Simulation summary

With HISS, we obtain for Rb₄AuI₂Cl [P2/m, #10] (on the lattice of Cs4AuI2Cl) a computed Eg (direct) of 3.864 eV.

Calculations on ScTaO4 [I-4m2] (-2.25% uniaxial strain along [001]) with HSE06 yield a computed Eg (direct) of 3.975 eV.

Calculations on MgZrN2 [R-3m] (+2% biaxial strain in the (0001) plane) with GW (G0W0@r2SCAN) yield a computed Eg (direct) of 3.000 eV.

With HSE06+D3(BJ), we obtain for NSe [C2/c, #15] (at 2 GPa) a computed Eg (direct) of 2.733 eV.